Calculated properties

PBEsol run on polar Pca2₁ phase of ZrO₂ with 12.5 cat.% In and 12.5 cat.% Nb, fully relaxed Zr₂₄In₄Nb₄O₆₄ supercell, one special quasi-random structure (remark: not checked against measurements) finished: mean optical dielectric constant = 5.67
PBEsol run on supported W_4 cluster on surface-fluorinated α-Al₂O₃(0001) carrying 15.3 bridge-bonded F atoms/nm², not reacted with the substrate (remark: the same calculation in r2SCAN+rVV10 missed its lab check; the flat form isn't level) finished: energy of the heaped or upright form less the flat-lying form = -0.17 eV
rev-vdW-DF2 run on H-covered In0.5Ga0.5P(001)-2×2, band of the scissor of PH2 bonded to P (one mode per cell) at the reacting site after the step PH3(g) + H* → PH2* + H2(g) (at a surface P atom; with one H on each dimer), 1.3 nm² surface cell (remark: the product may have lower forms) finished: harmonic vibrational frequency = 1060 cm^-1
scalar-relativistic ωB97M-V run on isolated neutral Co–Tc atom pair, collision: head-on, energy: CM frame, electronic state: lowest found (remark: not checked against measurements) finished: classical turning point at 1000 eV = 0.600 Å, classical turning point at 3000 eV = 0.4226 Å
ωB97M-V//r²SCAN+rVV10 run on OH-terminated amorphous SiO₂ (4.1 OH nm⁻²), bis(ethylcyclopentadienyl)ruthenium adsorbed on a full inhibitor layer of CF3COOH (bound by CF3COOH + OH* → C2O2F3* + H2O; 3.4 per nm²), less one molecule per cell,, surface cell area 1.45 nm² (remark: not checked against measurements; one patch of a glass that a learned potential made; the slab has a lower form) finished: ΔE_ads for the molecularly adsorbed state (negative = stable) = -0.94 eV
scalar-relativistic CCSD(T) run on isolated neutral Tc–Rh atom pair, energies in the center-of-mass system, classical scattering by the repulsive branch of the lowest state identified (remark: not checked against measurements; less sure, as one determinant describes the pair poorly) finished: elastic momentum-transfer cross section Qm at 300 eV = 3.01 Å², elastic momentum-transfer cross section Qm at 1000 eV = 1.79 Å², elastic momentum-transfer cross section Qm at 3000 eV = 0.969 Å²
transition-state theory on rev-vdW-DF2//r²SCAN+rVV10 run on fluorine-functionalized amorphous HfO₂ at a coverage of 6.7 F/nm², RuO4 adsorbed, 1.19 nm² surface unit cell, gas-phase pressure of 10 Pa (remark: not checked against measurements; one patch of a glass that a learned potential made; the slab has a lower form) finished: log10(θ) at adsorption-desorption equilibrium for the intact molecule, 250 °C, reactions ignored = -5.3
r2SCAN run on glassy InGaZnO₄, Ga atom (bonded to 4 O; 3.96 Å from the defect) at an O vacancy holding two H (charge +2; as one H on metal and a hydroxyl; the missing O was bonded to 2 Ga and 1 Zn; nearest metals Ga at 2.0 Å, Zn at 2.1 Å, Ga at 2.5 Å, Ga at 3.1 Å and In at 3.4 Å) (remark: not checked against measurements; a learned potential made the glass; without the cell's charged background, about 0.2 eV higher per unit of positive charge; with the core hole its sign may differ) finished: initial-state Ga 1s binding energy relative to the average for gallium in the defect-free film = 0.02 eV, initial-state chemical shift of the Ga 1s XPS binding energy from the same atom's defect-free value = 0.11 eV
transition-state theory on r²SCAN+rVV10 run on clean (110) surface of tungsten, reaction SiH3(NSi2H6) → SiH2(NSi2H6)* + H*, 1.13 nm² surface unit cell, gas-phase pressure of 10 Pa (remark: this method missed its lab check on sticking probabilities; assumes that the H is carried off) finished: base-10 logarithm of the per-site net rate in s⁻¹ at 150 °C, assuming no competing reactions = 4.4, base-10 logarithm of the per-site net rate in s⁻¹ at 250 °C, assuming no competing reactions = 4.3, base-10 logarithm of the per-site net rate in s⁻¹ at 350 °C, assuming no competing reactions = 4.3, base-10 logarithm of the per-site net rate in s⁻¹ at 450 °C, assuming no competing reactions = 4.3
r2SCAN run on interstitial Ag in a-Si:H with 10 at.% H, net charge -1, mean of per-cell minimum-energy sites (remark: this method missed its lab check; a learned potential made the glass) finished: shortest interatomic distance from Ag = 2.50 Å
r²SCAN+rVV10//rev-vdW-DF2 run on reaction Ru(Me-amd)2(CO)2(g) + 2 H2O(g) → Ru(s) + 2 CH3NC(CH3)NCH2(g) + 2 CO2(g) + 3 H2(g), Me-amd: N,N'-dimethylacetamidinate (remark: this method missed its lab check, putting depositions too far uphill) finished: reaction energy (electronic) = 3.56 eV, reaction free energy ΔG(T = 200 °C, pi = 1 bar for each gas) = 0.48 eV, reaction free energy ΔG(T = 300 °C, pi = 1 bar for each gas) = -0.01 eV, reaction free energy ΔG(T = 400 °C, pi = 1 bar for each gas) = -0.52 eV
r²SCAN+rVV10 run on clean (111) surface of copper, reaction Ru(EtCp)2 → C14H17Ru* + H* (by C-H scission; Ru(EtCp)2 = bis(ethylcyclopentadienyl)ruthenium) at a full inhibitor layer of ethanethiol (bound by EtSH → C2H5S* + ½ H2; 6.1 per nm²), less one molecule per cell,, surface cell area 1.48 nm² finished: d(C–H) of the reacting pair at the TS = 1.85 Å, d(H–Cu) of the reacting pair at the TS = 1.74 Å, d(C–Cu) of the reacting pair at the TS = 2.15 Å
ωB97M-V/C-PCM//B3LYP-D4 run on Ge–Cl bond cleavage in Ge(OH)₃-Cl by HF in aqueous solution, 3 additional explicit H₂O, etchant at 1 mol L⁻¹, associative reaction path (remark: this method missed its lab check) finished: ΔG‡ at 25 °C (maximum rise in G from the reactants or any prior minimum) = 35.6 kJ mol⁻¹, log10 of the per-bond transition state theory rate in s⁻¹ at 25 °C in 1 M etchant = 6.5
r²SCAN with HSE06 band edges + a polaron self-interaction correction run on wurtzite AlN (P6₃mc), Er_{Al} center, at chemical potentials of 0 eV (Er) and 0 eV (Al) with respect to the elemental reference phases (remark: not converged with the cell's size; the guest's 4f shell is frozen; not checked against measurements) finished: energy of formation for net charge +1 with the electron chemical potential at the VBM = 0.86 eV
DD-r²SCAN run on β-Ga₂O₃ (C2/m), W_{Ga} center, Ga site surrounded by 6 O atoms averaging 2.00 Å away, m_tot(q = +3) = 0 μB, m_tot(q = +2) = 1 μB (remark: such values missed their lab check) finished: emission linewidth at 0 K for electron capture by the +3 charge state = 0.57 eV
r2SCAN run on amorphous In-Ga-Zn oxide (In:Ga:Zn = 1:3:2), O atom (neighbours Ga at 1.88 Å (which has 4 O), Ga at 1.98 Å (4 O), Zn at 2.03 Å (4 O); 2.73 Å from the defect) at interstitial H (charge -1; as H on metal; nearest metals Ga at 1.6 Å, Zn at 2.0 Å, Ga at 2.6 Å, Ga at 2.9 Å and Ga at 3.0 Å) (remark: not checked against measurements; a learned potential made the glass; usually not the lowest form at this charge; without the cell's charged background, about 0.2 eV higher per unit of positive charge; with the core hole its sign may differ) finished: initial-state O 1s binding energy relative to the average for oxygen in the defect-free film = 0.12 eV, initial-state chemical shift of the O 1s XPS binding energy from the same atom's defect-free value = -0.45 eV